Calculations on polar orthorhombic Hf0.5Zr0.5O2 (space group 29) with cation-site Mg at 6.25% and compensating O vacancies on 3.12% of the O sublattice (stress-free, one quasi-random Hf15Zr15Mg2O62 cell, single domain, axis 1 the long one and 3 along the polarization as counted from fluorite) with r2SCAN+rVV10 (remark: not checked against measurements) yield a piezoelectric strain constant d33 of -1.0 pm/V, a piezoelectric strain constant d31 of -0.5 pm/V, a piezoelectric strain constant d32 of -2.4 pm/V, a piezoelectric strain constant d15 of 0.2 pm/V, a piezoelectric strain constant d24 of 9.6 pm/V and an effective piezoelectric coefficient d33,f of a clamped film along c of -1.98 pm/V.
With DFT-PBEsol, we obtain for monoclinic (P21/c) HfO2 with La on 6.25% of the cation sites and compensating vacancies on 1.56% of the O sites (clamped to the polar phase's (001) plane at +1% biaxial strain, in its own lowest orientation, one quasi-random Hf30La2O63 cell) (remark: not checked against measurements) a mean strain-clamped static permittivity, electronic plus ionic of 19.7, a static permittivity normal to the film at fixed strain, with its long axis along the film's normal and its twofold axis in the film's plane of 16.5, an orientationally averaged ε∞ of 4.96, a lowest principal low-frequency permittivity at constant strain, electronic plus ionic of 16.2, an intermediate principal value of the clamped static dielectric tensor of 21.2 and a highest principal component of the static clamped-strain permittivity of 21.5.
Calculations on off-center substitutional H at the Nb site in cubic niobium (Im-3m) with PBEsol + defect scattering theory yield a residual resistivity per atomic percent in the dilute limit of 4.68 μΩ cm per at.%.
With PBEsol on HSE06 geometries, we obtain for a Hf–vacancy defect pair (Hf_{In}–Vac_{Zn}) in monoclinic IGZO (P2/m) (Ga and Zn ordered in rows, charge 0, spin 1/2, on the In site with 6 O at a mean 2.19 Å, about C1 symmetry, nucleus: Ga with 4 O at 1.84 to 1.88 Å, 2.42 Å from the atom with the most spin) (remark: this charge is never the stable one; the sign means little, as η is near 1) a ⁶⁹Ga quadrupolar coupling constant CQ of 12.7 MHz.
Calculations on gaseous MoCl2(OEt)⁺ (triplet, cation of: dichloro(ethoxo)molybdenum) with r2SCAN-D4//ωB97X-D3(BJ) (remark: the singlet is spin-contaminated, so the true gap is probably about twice this) yield a singlet–triplet splitting ΔEST (singlet minus triplet, no ZPE) of 0.21 eV.
Calculations on the reaction Si-H* + EtOH → Si-OEt* + H2 (EtOH = ethanol) on H-terminated Si(100)-(2×1), one H per surface dimer atom (1.18 nm² cell) with r2SCAN+rVV10 (remark: not checked against measurements) yield an energy of the adsorbed products relative to the separated reactants of -0.86 eV, a reaction energy including product desorption, relative to the separated reactants of -0.81 eV and a desorption energy E_des of the gas-phase product of 0.05 eV.
With rev-vdW-DF2, we obtain for the reaction Mo(cyclo[CCHCHCHCHCH])* → Mo* + cyclo[CCHCHCHCHCH]* on Mo(321) precovered with 7.2 C per nm² (1.11 nm² cell) (remark: this method missed its lab check on clean surfaces' barriers; the surface itself rearranges; the layer rearranges into a higher form than its reference, and a lower one may exist; the barrier may be far too high, as the path may not begin at the reactant's lowest pose) an activation energy from the adsorbed reactant of 1.54 eV and a reverse activation barrier from the separately adsorbed products of 1.71 eV.
Calculations on the deformation-type intrinsic stacking fault (I2) on (0001) in hexagonal cadmium sulfide (P63mc) (under 2% tensile biaxial strain in the plane, repeated every 46 Å) with DFT-r2SCAN (remark: not checked against measurements) yield a theoretical band-gap shrinkage of 0.037 eV, a valence band maximum relative to that of the perfect crystal of 0.012 eV and a ΔEc relative to the perfect crystal (positive = higher in energy) of -0.025 eV.
With HSE06 ΔSCF on r2SCAN+rVV10 geometries, we obtain for an F atom (bonded to C; one of 2 alike) of gaseous carbonyl fluoride (COF2) (isolated molecule) a F 1s XPS binding energy on the vacuum scale with single-line experimental calibration of 695.55 eV and a chemical shift ΔEb of the fluorine 1s binding energy relative to fluorine bonded to hydrogen in HF vapour of 1.24 eV.
With transition-state theory on optB88-vdW//r2SCAN+rVV10 (no better than guessing on published processes), we obtain for the initial uptake of tricarbonyl(1,3-cyclohexadiene)ruthenium after the inhibitor butylphosphonic acid (100 Pa; a layer with a one-molecule gap in each cell wherever it stays) on bare TiN(100) vs. a-SiO2, σ(OH) = 4.1 nm⁻² (precursor at 10 Pa) (remark: r2SCAN+rVV10 missed its lab check on sticking probabilities; first steps on ideal surfaces, not a film's selectivity; one patch of a glass that a learned potential made; the slab has a lower form; this approach missed its lab check on selectivity; uptake on TiN(100) may be too low) a decimal log of the ratio of uptake rates on TiN(100) and on SiO2 at 150 °C of -32.0, a decimal log of the ratio of uptake rates on TiN(100) and on SiO2 at 250 °C of -26.3 and a decimal log of the ratio of uptake rates on TiN(100) and on SiO2 at 350 °C of -22.4.
With scalar-relativistic r2SCAN, we obtain for the Cl + Ni system (two neutral atoms in free space) (lowest electronic state found, positive if the Ni end is positive) a μ at 1.1 Å separation of 1.71 D, a μ at 1.2 Å separation of 2.00 D, a μ at 1.3 Å separation of 2.16 D, a μ at 1.4 Å separation of 2.31 D, a μ at 1.5 Å separation of 2.51 D and a μ at 1.6 Å separation of 2.75 D.
With DFT-HSE06, we obtain for a Bi-on-Hf substitution in tetragonal hafnium oxide (P42/nmc) a nearest-neighbour Bi–O distance, charge state +1 of 2.04 Å, a Bi dopant offset from the lattice site at q = +1 of 0.00 Å, a nearest-neighbour Bi–O distance, charge state -1 of 2.30 Å and a Bi dopant offset from the lattice site at q = -1 of 0.00 Å.